DFT results

α-cristobalite SiO2(101) slab bearing 4.9 single silanols (≡Si-OH) per square nanometer of surface, band of the bend of OH bonded to Si (mixed with the Si-O stretch of OH bonded to Si; motion of the slab's own bonds; one mode per cell) at the reacting site after the step O-HfBr3* + H → O-HfBr2* + HBr (earlier: HfBr4 binds at O-H and loses Br as HBr), cell covering 1.6 square nanometres by GGA-PBEsol (remark: such values missed their lab check in r2SCAN+rVV10; the product may have lower forms) => ν̃_harm 908 cm^-1
adsorbed HCOO on Mo(321) (cyclopentadienyl precoverage 2.4 nm⁻²), 1.67 nm² of surface per periodic cell by r²SCAN+rVV10//rev-vdW-DF2 (remark: the same calculation in rev-vdW-DF2 missed its lab check on clean surfaces; the layer has a lower arrangement that the search missed) => E_form (ref. H2O(g), CH4(g), H2(g)) -0.32 eV
TaN [Fm-3m], free-standing 0.66 nm thick (100) film, 3 atomic layers, 300 K, current along [001] by PBEsol on rescaled r²SCAN geometries (remark: not checked against measurements) => ballistic Landauer conductance per unit width at μ − EF = -0.2 eV 11.6 G₀/nm, ballistic Landauer conductance per unit width at μ − EF = -0.1 eV 13.3 G₀/nm, ballistic Landauer conductance per unit width at μ − EF = +0.1 eV 14.1 G₀/nm, ballistic Landauer conductance per unit width at μ − EF = +0.2 eV 13.2 G₀/nm
the gas-phase ligand exchange WO2Cl2 + SiH2I2 → WO2ClI + SiH2ClI by transition-state theory with Eckart tunneling on r²SCAN-D4//ωB97X-D3(BJ) (remark: not checked against measurements) => log10 k_HPL at 100 °C (k in cm³/molecule/s) -28.9, log10 k_HPL at 200 °C (k in cm³/molecule/s) -26.0, log10 k_HPL at 300 °C (k in cm³/molecule/s) -24.2, log10 k_HPL at 400 °C (k in cm³/molecule/s) -22.8
a-InGaZnO (In:Ga:Zn = 2:3:1), Ga atom (bonded to 5 O; 3.77 Å from the defect) at an O vacancy holding two H (charge 0; as two H on metals; the missing O was bonded to 1 In, 2 Ga and 1 Zn; nearest metals Ga at 2.0 Å, Ga at 2.2 Å, In at 2.3 Å, Zn at 2.8 Å and Ga at 3.4 Å) by LAK on r²SCAN geometries (remark: such values missed their lab check; a learned potential made the glass) => ⁷¹Ga quadrupolar coupling constant C_Q 10.5 MHz
hexafluorobutadiene adsorbed on Ge(100)-(2×1), with one OH and one H on each dimer, and every OH on the same side of the row, coverage 0.78 per nm², intact by r²SCAN+rVV10 (remark: at best metastable, as a reacted form is lower in r2SCAN+rVV10) => adsorption-induced deformation energy of the surface 0.04 eV, adsorbate deformation energy 0.01 eV, interaction energy of the strained adsorbate and surface in the distortion/interaction analysis -0.50 eV, nonlocal vdW term of the adsorption energy -0.26 eV
amorphous HfO2 slab bearing 6.7 OH per square nanometer of surface, band of the O-H stretch of OH bonded to two Hf (2 modes per cell) at the reacting site before the step O-H* + MoO2Cl2 → O-MoO2Cl* + HCl, cell covering 1.2 square nanometres by r²SCAN+rVV10 (remark: one small patch, and a learned potential made the glass) => mean length of the bonds involved in the stretch 0.961 Å, Cartesian harmonic force constant k coupling the two atoms along their bond 49.6 eV/Å²
subsurface interstitial Si under the Al-terminated Al3Ti(110) surface, 1.4 Si atoms/nm², most stable site 2.15 to 5 Å deep by r²SCAN+rVV10 on rescaled rev-vdW-DF2 geometries (remark: the same calculation in rev-vdW-DF2 missed its lab check on pure metals; metastable, as a structure with a displaced host atom lies over 1 eV lower) => absorption energy (Si taken from solid Si, negative if exothermic) 1.41 eV